Crystal & Space group & System & Theory & Result & measured \\
\hline
B2 LaMg & Pm-3m & - & DFT (r2SCAN) & crystallographic density D_x 4.31 g cm⁻³; decomposition energy (negative if stable) -6 meV/atom; atomisation energy per atom 2.95 eV/atom; density of states at the Fermi level 1.06 per eV per atom & - \\
Fe3AlSi2 & P4/mmm & - & DFT (r2SCAN) & crystallographic density D_x 6.58 g cm⁻³; decomposition energy (negative if stable) 18 meV/atom; atomisation energy per atom 4.76 eV/atom; density of states at the Fermi level 0.51 per eV per atom & - \\
Hf2Ta4C5 & C2/c & - & DFT (r2SCAN) & crystallographic density D_x 13.79 g cm⁻³; decomposition energy (negative if stable) 12 meV/atom; atomisation energy per atom 8.37 eV/atom; density of states at the Fermi level 0.24 per eV per atom & - \\
BiSi3Te6 & C2/m & - & r²SCAN+rVV10 & crystallographic density D_x 5.28 g cm⁻³; decomposition energy (negative if stable) 25 meV/atom; atomisation energy per atom 3.34 eV/atom & - \\
Heusler Ru2TaAl & Fm-3m & - & DFT (r2SCAN) & crystallographic density D_x 11.73 g cm⁻³; atomisation energy per atom 6.87 eV/atom; density of states at the Fermi level 0.01 per eV per atom & - \\
Ca2LaNi5 & P-3m1 & - & r²SCAN+rVV10 & crystallographic density D_x 5.11 g cm⁻³; decomposition energy (negative if stable) 57 meV/atom; atomisation energy per atom 4.27 eV/atom; density of states at the Fermi level 0.60 per eV per atom & - \\
ordered In0.0625Ga0.9375As & P3m1 & - & DFT (r2SCAN) & crystallographic density D_x 5.30 g cm⁻³; decomposition energy (negative if stable) 18 meV/atom; atomisation energy per atom 3.27 eV/atom & - \\
CsCuWTe4 & I-4 & - & r²SCAN+rVV10 & crystallographic density D_x 6.18 g cm⁻³; atomisation energy per atom 3.67 eV/atom & - \\
Hf8Zr8C12F9 & P-3m1 & - & DFT (r2SCAN) & crystallographic density D_x 8.60 g cm⁻³; decomposition energy (negative if stable) 44 meV/atom; atomisation energy per atom 7.20 eV/atom; density of states at the Fermi level 0.32 per eV per atom & - \\
BaCo2P4 & I4/mmm & - & DFT (r2SCAN) & crystallographic density D_x 5.22 g cm⁻³; atomisation energy per atom 4.26 eV/atom; density of states at the Fermi level 0.469 per eV per atom & - \\
NiPdPt2 & P4/mmm & - & DFT (r2SCAN) & crystallographic density D_x 16.32 g cm⁻³; decomposition energy (negative if stable) -13 meV/atom; atomisation energy per atom 5.15 eV/atom; density of states at the Fermi level 0.70 per eV per atom & - \\
ordered Ga0.5Al0.5Te & Cmc2_1 & ISPIN = 1 & r²SCAN+rVV10 & crystallographic density D_x 4.69 g cm⁻³; atomisation energy per atom 3.38 eV/atom & - \\
Ga4As3P & P-43m & - & r²SCAN+rVV10 & crystallographic density D_x 5.08 g cm⁻³; atomisation energy per atom 3.56 eV/atom & - \\
GeSe2 & P42/nmc & - & r²SCAN+rVV10 & crystallographic density D_x 4.89 g cm⁻³; decomposition energy (negative if stable) 27 meV/atom; atomisation energy per atom 3.43 eV/atom & GeSe2 (amorphous): density = 4.22 g/cm³; GeSe2 (phase not stated): cohesive energy = 3.14 eV per atom (heats of formation) \\
Zr6Pd16Al7 & Fm-3m & - & DFT (LDA) & crystallographic density D_x 9.05 g cm⁻³; decomposition energy (negative if stable) -1 meV/atom; density of states at the Fermi level 0.51 per eV per atom & - \\
Ba4CrGeS8 & Pmc2_1 & - & DFT (r2SCAN) & crystallographic density D_x 4.07 g cm⁻³; decomposition energy (negative if stable) 24 meV/atom; atomisation energy per atom 4.53 eV/atom & - \\
ZrCoNiAl & F-43m & - & DFT (r2SCAN) & crystallographic density D_x 6.89 g cm⁻³; decomposition energy (negative if stable) 1 meV/atom; atomisation energy per atom 5.24 eV/atom; density of states at the Fermi level 0.18 per eV per atom & - \\
BiGa(BO3)2 & C2 & - & r²SCAN+rVV10 & crystallographic density D_x 5.43 g cm⁻³; decomposition energy (negative if stable) 53 meV/atom; atomisation energy per atom 5.71 eV/atom & - \\
In2Ti3N4 & P-3m1 & - & DFT (LDA) & crystallographic density D_x 6.46 g cm⁻³; decomposition energy (negative if stable) 77 meV/atom; density of states at the Fermi level 0.33 per eV per atom & - \\
NbPo2 & C2/m & - & r²SCAN+rVV10 & crystallographic density D_x 9.71 g cm⁻³; decomposition energy (negative if stable) -48 meV/atom; atomisation energy per atom 4.14 eV/atom; density of states at the Fermi level 0.29 per eV per atom & - \\
half-Heusler HfCoSb & F-43m & - & DFT (r2SCAN) & crystallographic density D_x 10.89 g cm⁻³; decomposition energy (negative if stable) -258 meV/atom; atomisation energy per atom 5.24 eV/atom & - \\
HfGe & Pnma & - & DFT (r2SCAN) & crystallographic density D_x 11.49 g cm⁻³; decomposition energy (negative if stable) 14 meV/atom; atomisation energy per atom 5.80 eV/atom; density of states at the Fermi level 0.22 per eV per atom & - \\
Bi2S3 & R-3m & - & r²SCAN+D4 & crystallographic density D_x 6.47 g cm⁻³ & Bi2S3 (bismuthinite, Pnma): density = 6.78 g/cm³ (natural mineral) \\
SrHf6N4S4 & P2/m & - & DFT (r2SCAN) & crystallographic density D_x 9.12 g cm⁻³; decomposition energy (negative if stable) 140 meV/atom; atomisation energy per atom 6.54 eV/atom; density of states at the Fermi level 0.35 per eV per atom & - \\
rhombohedral LaOF & R-3m & - & DFT (r2SCAN) & crystallographic density D_x 6.04 g cm⁻³; decomposition energy (negative if stable) -58 meV/atom; atomisation energy per atom 6.71 eV/atom & LaOF (phase not stated): density = 6.02 g/cm³ \\
Ba19Se21 & P-1 & - & r²SCAN+rVV10 & crystallographic density D_x 4.91 g cm⁻³; decomposition energy (negative if stable) 43 meV/atom; atomisation energy per atom 4.71 eV/atom & - \\
Ag4Hg4V3O12(PO4) & C2 & - & DFT (r2SCAN) & crystallographic density D_x 6.97 g cm⁻³; decomposition energy (negative if stable) 4 meV/atom; atomisation energy per atom 4.16 eV/atom & - \\
Zr6CN3 & R3 & - & DFT (r2SCAN) & crystallographic density D_x 6.79 g cm⁻³; decomposition energy (negative if stable) 86 meV/atom; atomisation energy per atom 6.97 eV/atom; density of states at the Fermi level 0.61 per eV per atom & - \\
Al3SbTe2Se & Pc & - & r²SCAN+rVV10 & crystallographic density D_x 4.25 g cm⁻³; decomposition energy (negative if stable) 14 meV/atom; atomisation energy per atom 3.64 eV/atom & - \\
Ni7Ge & Fm-3m & - & DFT (r2SCAN) & crystallographic density D_x 9.28 g cm⁻³; decomposition energy (negative if stable) 21 meV/atom; atomisation energy per atom 4.66 eV/atom; density of states at the Fermi level 0.85 per eV per atom & - \\
ScIrTe & F-43m & - & DFT (r2SCAN) & crystallographic density D_x 9.68 g cm⁻³; decomposition energy (negative if stable) 76 meV/atom; atomisation energy per atom 5.49 eV/atom; density of states at the Fermi level 0.00 per eV per atom & - \\
NiPd3Au2Al3 & I4mm & - & DFT (r2SCAN) & crystallographic density D_x 10.88 g cm⁻³; decomposition energy (negative if stable) 23 meV/atom; atomisation energy per atom 4.46 eV/atom; density of states at the Fermi level 0.35 per eV per atom & - \\